First-principles data

| compound | space group | case | functional | remark | result |
|---|---|---|---|---|---|
| tetragonal scandium niobium silicide (ScNb2Si2) | #127 | (100) surface plane, 13.7 Å film | BEEF-vdW | - | density of states within about 0.2 eV of the Fermi level 0.776 states/eV per atom |
| tetragonal titanium niobium germanide (TiNbGe) | #139 | (100) surface plane, 11.2 Å film | DFT-LDA | - | density of states within about 0.2 eV of the Fermi level 0.965 states/eV per atom |
| MnFeS2 | P-4m2 | sheet, 2 layers | HSEsol | - | density of states within about 0.2 eV of the Fermi level 0.345 states/eV per atom; spin polarisation near the Fermi level 97.26 %; largest spin moment on one atom 3.893 μB |
| Au2GaSb | I-42d | (110) surface, 8.0 Å film | HSE | - | density of states within about 0.2 eV of the Fermi level 0.379 states/eV per atom |
| rhombohedral intermetallic NbCo2Ni (0001) surface | #166 | 6.2 Å film | vdW-DF2 | - | density of states within about 0.2 eV of the Fermi level 1.032 states/eV per atom; spin polarisation near the Fermi level -49.81 %; largest spin moment on one atom 0.650 μB |
| UBi2 | P4/nmm | (100) surface, 8.8 Å film | DFT-LDA | not the ground state | density of states within about 0.2 eV of the Fermi level 3.271 states/eV per atom; spin polarisation near the Fermi level 79.63 %; largest spin moment on one atom 2.277 μB |
| monoclinic titanium zinc antimonide (Ti8ZnSb2) | #12 | (001) surface plane, 19.1 Å film | HISS | - | density of states within about 0.2 eV of the Fermi level 0.639 states/eV per atom |
| cubic intermetallic TiFe2Rh (110) surface | #216 | 6.2 Å film | r²SCAN | doubtful | density of states within about 0.2 eV of the Fermi level 0.611 states/eV per atom; spin polarisation near the Fermi level -58.17 %; largest spin moment on one atom 3.123 μB |
| Co2AgSn4 | R-3m | (10-11) surface, 7.1 Å film | r²SCAN+rVV10 | - | density of states within about 0.2 eV of the Fermi level 0.631 states/eV per atom |
| cubic intermetallic SrTl3 (111) surface | #221 | 14.1 Å film | vdW-DF3-opt1 | - | density of states within about 0.2 eV of the Fermi level 0.650 states/eV per atom |
| cubic calcium magnesium nitride (Ca6Mg2N) | #225 | (111) surface plane, 17.7 Å film | GGA-PBEsol | - | density of states within about 0.2 eV of the Fermi level 0.898 states/eV per atom |
| trigonal intermetallic Hf2NiCu3Ga2 (11-20) surface | #156 | 8.2 Å film | r²SCAN | - | density of states within about 0.2 eV of the Fermi level 0.684 states/eV per atom |
| hexagonal intermetallic Ru3Ni (11-20) surface | #187 | 6.7 Å film | HSE | - | density of states within about 0.2 eV of the Fermi level 0.760 states/eV per atom |
| tetragonal niobium tungsten germanide (Nb4WGe3) | #140 | (100) surface plane, 10.0 Å film | vdW-DF2 | - | density of states within about 0.2 eV of the Fermi level 0.776 states/eV per atom |
| CaZrIr2 | P4/mmm | - | HSE03 | - | density of states within about 0.2 eV of the Fermi level 0.316 states/eV per atom; mean Fermi velocity 6.702 10⁵ m/s |
| orthorhombic zirconium platinum silicide (Zr2Pt3Si4) | #64 | (110) surface plane, 5.1 Å film | DFT-LDA | - | density of states within about 0.2 eV of the Fermi level 0.485 states/eV per atom |